First-principles data

* LiSiH6I in P1, #1: r2SCAN+rVV10 shifted to the HSE06 gap refractive index at long wavelengths 1.63, electronic permittivity 2.67, refractive index at 589 nm 1.66, birefringence at long wavelengths 0.043, birefringence at 589 nm 0.046, Abbe number 32
* SnV in I4/mmm, #139: DFT-r2SCAN net magnetic moment 0.00 μB per atom
* YbBr2 in Pbcn, #60: r2SCAN shifted to the HSE06 gap with spin–orbit coupling refractive index at long wavelengths 1.88, electronic permittivity 3.53, refractive index at 589 nm 1.96, birefringence at long wavelengths 0.047, birefringence at 589 nm 0.070, onset of direct absorption at 1 per μm 2.80 eV
* Os3K2O5Cl7 in C2/c, #15: DFT-r2SCAN electrons per atom (filled shells, K 3p) 6.0, band centre from the Fermi level (filled shells, K 3p) -12.77 eV, electrons per atom (filled shells, Os 5d) 5.6, band centre from the Fermi level (filled shells, Os 5d) -4.43 eV, electrons per atom (filled shells, O 2p) 4.7, band centre from the Fermi level (filled shells, O 2p) -5.46 eV